[HSE] PtPdGeSi (P4mm): DOS within ~0.2 eV of EF = 0.130 states/eV per atom, G_VRH = 66.36 GPa, Young's modulus (Voigt–Reuss–Hill average) = 175.8 GPa, elastic stiffness constant C11 = 189.2 GPa, elastic stiffness constant C12 = 144.6 GPa, elastic stiffness constant C13 = 130.8 GPa